| Compound | Symmetry | Case | Theory | Remark | Result |
|---|---|---|---|---|---|
| PdYAs2 | P4/nmm | (100) slab, slab thickness = 12.0 Å | TM | doubtful: it includes the strain energy of another functional's geometry | surface energy 1.3 J/m2 |
| V8Ta3Ti | P3m1 | neutral vanadium vacancy (site 1 of 4), 36-atom supercell | r2SCAN | - | mean outward shift of the defect site's first shell of neighbours -0.212 Å; largest shift of a host atom 0.240 Å |
| Sn3Zr5S | P6_3/mcm | neutral tin vacancy, 36-atom supercell | r2SCAN | - | mean outward shift of the defect site's first shell of neighbours -0.028 Å; largest shift of a host atom 0.086 Å |
| AgIrMo5Ti | Pmm2 | magnesium at the silver position, 1 out of 4 | r2SCAN+SOC | - | density of states within about 0.4 eV of the Fermi level 0.917 states/eV per atom |
| RhZnYGe2 | I-4m2 | (100) slab, slab thickness = 8.0 Å | HSE12s | doubtful | work function 3.7 eV |
| Au4In | C2/m | - | HSE03 | - | density of states within about 0.4 eV of the Fermi level 0.251 states/eV per atom |
| Au2Mn | Pnma | molybdenum at the manganese position, 1 out of 8 | HISS | - | density of states within about 0.4 eV of the Fermi level 0.271 states/eV per atom; spin polarisation near the Fermi level 5.73 %; net spin moment of the cell 1.372 μB; largest spin moment on one atom 4.568 μB |
| TlRbS | C2/m | (110) slab, slab thickness = 8.4 Å | PBEsol | - | electron affinity 2.3 eV |
| cobalt monocarbide | Fm-3m | - | PBEsol | - | density of states within about 0.4 eV of the Fermi level 0.827 states/eV per atom; shear modulus (Hill average) 76.80 GPa; Young's modulus (Hill average) 214.3 GPa; elastic constant C11 621.4 GPa; elastic constant C12 202.3 GPa; elastic constant C44 33.10 GPa |
| Cu2Ba2O3 | C2/m | (100) slab, slab thickness = 12.9 Å | SG4 | - | surface energy 0.5 J/m2 |
| PtW | Amm2 | cobalt at the platinum position (next to 4 Pt and 8 W), 1 out of 18 | LDA | - | density of states within about 0.4 eV of the Fermi level 0.642 states/eV per atom |
| InGa2AlP4 | P3m1 | (11-20) surface, 9.8 Å film | PET-OMat-S+D3(BJ) (machine-learned potential) | - | surface energy 0.9 J/m2 |